HSE06 on r2SCAN geometries gives an In atom (bonded to 6 O at 2.10 to 2.25 Å) in InGaZnO4 in a low-density amorphous state at 4.75 g/cm³ (defect-free quenched configuration #6) (remark: such values missed their lab check, which had only other elements; a learned potential made the glass) a ¹¹⁵In quadrupole coupling C_Q (eQV_zz/h) of -166 MHz.